DFT results

Calculations on tetragonal Al2NiSc3 in P4/mmm, #123 with DFT-r2SCAN yield a ρ × λ (worst axis) of 24.7 ×10⁻¹⁶ Ω m².
With DFT-r2SCAN, we obtain for tetragonal InIr2Nb2 in P4/mbm, #127 a Nb-site Vzz of 14.2 ×10²¹ V/m², an asymmetry parameter of the electric field gradient at Nb of 0.07, a size of the Nb NMR quadrupolar coupling CQ of 110 MHz, a max. NQR freq. (Nb) of 18.3 MHz, an In-site Vzz of 1.81 ×10²¹ V/m² and an asymmetry parameter of the electric field gradient at In of 0.00.
Calculations on rhombohedral Re3CrSc2 in R-3m, #166 with DFT-r2SCAN yield an unsigned on-site spin magnetic moment (Cr, w/ SOC) of 2.16 Bohr magnetons.
With DFT-HSE06, we obtain for rhombohedral ordered ZnTe0.25Se0.75 in R3m, #160 a calculated energy band gap of 1.52 eV.
With r²SCAN+U, we obtain for monoclinic Ag3FeAs2O8 in C2/m, #12 an effective mass mn* for electrons 13° away from [10−1] of 0.35 m_0, an effective mass mn* for electrons 2° away from [101] of 0.36 m_0 and a b-axis electron effective mass of 0.43 m_0.
With r²SCAN+U, we obtain for orthorhombic V4KO10 in Cmcm, #63 a luminous transmittance of a 10 nm thick film of 88 %, a bandwidth of hyperbolic dispersion of 0.34 eV and an average interband ε₂ between 800 and 2500 nm of 1.7.
Calculations on Dy2InGe2 in P4/mbm with DFT-r2SCAN yield a first-neighbor distance r(Ge–Ge) of 2.51 Å, a dNN(In–Ge) of 2.92 Å and a dNN(Dy–Ge) of 2.95 Å.
With DFT-r2SCAN, we obtain for Ca2PdPt3Ga4 in P-4m2 a 11 component of the elastic stiffness tensor in Voigt notation of 118 GPa, a 12 component of the elastic stiffness tensor in Voigt notation of 90.2 GPa, a 13 component of the elastic stiffness tensor in Voigt notation of 112 GPa, a 33 component of the elastic stiffness tensor in Voigt notation of 150 GPa, a 44 component of the elastic stiffness tensor in Voigt notation of 36.2 GPa and a 66 component of the elastic stiffness tensor in Voigt notation of 25.2 GPa.